DFT results

Task: estimate the DFT-PBEsol result for the (10-10) surface of BaTlSb (P63mc) (8.4 Å film).
Answer: mean distance to the closest neighbouring atom 3.114 angstrom, film thickness measured between the outermost atomic centers 7.179 angstrom and closest atom–atom distance 3.016 angstrom

Task: estimate the DFT-r2SCAN result for Ag_Cu in stannite-type Cu2MnGeSe4 (1 in 8).
Answer: density of states within about 0.4 eV of the Fermi energy 0.120 states/eV per atom, spin polarisation of the electronic states near the Fermi level 15.63 %, total magnetization of the cell 19.9 Bohr magnetons and highest spin moment of any atom 4.275 Bohr magnetons

Task: estimate the PET-MAD-S 1.6 (machine-learned potential) result for Cu8Sb (I4/mmm) (remark: without LO-TO splitting).
Answer: highest optical phonon frequency at Γ 215 cm^-1

Q: What does r²SCAN+SOC give for La6Au3Cd2Cu10Sn9 (C2) (middle pair) (remark: doubtful: it includes the strain energy of another functional's geometry)?
A: The binding energy Eb of the defect pair (negative for attraction) is -0.053 eV.

Task: estimate the DFT-r2SCAN result for Ca4PdAg(110) (P4/mcc) (10.4 Å film).
Answer: mean distance to the closest neighbouring atom 3.051 angstrom, film thickness measured between the outermost atomic centers 9.960 angstrom and closest atom–atom distance 2.891 angstrom

Task: estimate the DFT-PBEsol result for Sr8Ag(100) (I4/mmm) (20.5 Å film).
Answer: density of states within about 0.2 eV of the Fermi energy 1.188 states/eV per atom

Task: estimate the DFT-HSE06 result for Ir8Rh(100) (I4/mmm) (8.1 Å film).
Answer: density of states within about 0.2 eV of the Fermi energy 0.897 states/eV per atom

Q: What does DFT-PBEsol give for La3Mn4Sn4 (Immm) (remark: not the ground state)?
A: The formation energy is -0.26 eV/atom.

Task: estimate the DFT-PBEsol result for Co_Cu in CuAl7 (P4/mmm) (1 in 4) (remark: doubtful).
Answer: substitutional energy -0.61 eV

Task: estimate the DFT-HSE06 result for v_S⁰ (site 1 of 3) in Zn2STe (Cm) (36-atom cell).
Answer: average outward displacement of the defect's nearest neighbors -0.136 angstrom and maximum atomic displacement in the host lattice 0.838 angstrom

Q: What does DFT-PBEsol give for Ti_Mn in NbMnRu2 (P4/mmm) (1 in 8)?
A: The a is 4.263 angstrom, the cell parameter along the c axis is 3.156 angstrom, the avg. dopant–NN distance (8 neighbors) is 2.637 angstrom and the relative change in mean atomic volume is 0.683 %.

Task: estimate the DFT (LDA) result for Ba2VO4(001) (I4/mmm) (19.9 Å film).
Answer: magnetization M 0.10 μB per atom

Task: estimate the DFT-r2SCAN result for Zr2N2O(101) (I4/mmm) (7.5 Å film).
Answer: conduction band minimum below the vacuum level 2.46 eV

Q: What does vdW-DF3-opt2 give for the (010) surface of ZrTiTe3 (P21/m) (3.8 Å film) (remark: doubtful: it includes the strain energy of another functional's geometry)?
A: The γ_surf is 0.65 J/m2.

Task: estimate the PBEsol+DMFT result for Si_P in NiPSe3 (C2/m) (1 in 6) (remark: not the ground state).
Answer: largest paramagnetic-state d-shell local moment at long times 1.656 Bohr magnetons and maximum instantaneous local moment of a d shell 1.787 Bohr magnetons

Task: estimate the r²SCAN+rVV10+SOC result for Sb_Ta in L12 TaCo3 (Pm-3m) (25% Sb).
Answer: density of states within about 0.4 eV of the Fermi energy 0.864 states/eV per atom

Q: What does DFT-PBEsol give for v_B⁰ (site 3 of 3) in URuB4 (Cmmm) (24-atom cell)?
A: The average outward displacement of the defect's nearest neighbors is -0.034 angstrom and the maximum atomic displacement in the host lattice is 0.149 angstrom.

Q: What does r²SCAN+rVV10 give for v_Fe⁰ in quadruple perovskite Fe4Cu3CdO12 (40-atom cell)?
A: The density of states within about 0.4 eV of the Fermi energy is 0.239 states/eV per atom, the spin polarisation of the electronic states near the Fermi level is -39.54 %, the total magnetization of the cell is 22.19 Bohr magnetons and the highest spin moment of any atom is 3.836 Bohr magnetons.

Q: What does BEEF-vdW give for Zr2Ta3Ge4(010) (P21/c) (13.9 Å film) (remark: doubtful: it includes the strain energy of another functional's geometry)?
A: The γ_surf is 2.11 J/m2.

Task: estimate the DFT-HSE06 result for ScV2(110) (I4/mmm) (6.7 Å film).
Answer: WF 4.07 eV

Task: estimate the DFT-PBEsol result for FeBiO4(110) (I41md) (7.3 Å film).
Answer: IP 5.64 eV

Task: estimate the DFT-PBEsol result for ScZrRuIr (F-43m).
Answer: incompressibility 191 GPa

Task: estimate the r²SCAN+D3(BJ)-ATM+SOC result for Y2Sb(100) (I4/mmm) (4.4 Å film).
Answer: density of states within about 0.2 eV of the Fermi energy 1.512 states/eV per atom

Task: estimate the HISS result for Pd_Ni (site 1 of 2) in HfTaNi6 (P-6m2) (1 in 18).
Answer: density of states within about 0.4 eV of the Fermi energy 0.255 states/eV per atom

Task: estimate the DFT-r2SCAN result for Ti5Ge3 (P-31m).
Answer: density of states within about 0.4 eV of the Fermi energy 0.676 states/eV per atom

Task: estimate the PET-OMAD-S (machine-learned potential) result for Pb_Al (next to 6 Al, 2 Fe and 4 La) in LaFeAl4 (Pmma) (1 in 16).
Answer: substitutional energy 0.44 eV

Q: What does DFT-HSE06 give for Hg_Al in Mg3ZnAl3 (P63/m) (1 in 12) (remark: doubtful: it includes the strain energy of another functional's geometry)?
A: The substitutional energy is -0.20 eV.

Task: estimate the optB88-vdW result for v_Pb⁰ (site 1 of 3) in Pb5Sn3Te8 (Cmmm) (32-atom cell, from the pure elements) (remark: doubtful: it includes the strain energy of another functional's geometry).
Answer: defect formation enthalpy ΔHf 1.89 eV

Task: estimate the DFT-HSE06 result for Ti3AgTe6(11-20) (R-3) (9.8 Å film).
Answer: WF 4.98 eV

Q: What does DFT-r2SCAN give for NaAgGa2S4 (I-4)?
A: The a is 5.982 angstrom and the cell parameter along the c axis is 9.913 angstrom.

Task: estimate the N12 result for a neutral Cu-on-Sb antisite (5-fold site) in BaPdCuSb2 (P4/nmm) (30-atom cell).
Answer: density of states within about 0.4 eV of the Fermi energy 0.427 states/eV per atom

Task: estimate the DFT-r2SCAN result for Cl substituting for O (site 3 of 4) in LiSb3O8 (P21/c) (6.25% Cl).
Answer: a 5.723 angstrom, length of lattice vector b 4.826 angstrom, cell parameter along the c axis 10.63 angstrom, avg. dopant–NN distance (3 neighbors) 2.407 angstrom and relative change in mean atomic volume 7.478 %